DFT results

Substitutional H on the O site (H_O) in La3 O2 Sn1 (I4/mmm) (1 in 10) was studied in PBEsol, where its substitution energy equals 5.27 eV.

Within r²SCAN, Co3 Cu1 Ni4 (P2/m) (remark: doubtful: it includes the strain energy of another functional's geometry) is found to have a formation energy referenced to the P2/m phases of Co3Ni5 and Co3Cu5 of 19.18 meV atom⁻¹.

Within PBEsol, substitutional Zr on the Sc site (Zr_Sc) (next to 1 C, 1 N and 4 O) in C1 N1 O2 Sc4 (I4/mmm) (1 in 16) is found to have a near-Fermi-level density of states (DOS, window half-width ≈ 0.4 eV) of 0.210 states/eV per atom.

Within HSE06, Co2 Ni8 Pt1 (C2/m) (remark: doubtful: the cells may be in different spin or electronic states, so their differences needn't come from the stated change) is found to have a net magnetic moment μ of 0.96 μ_B/atom.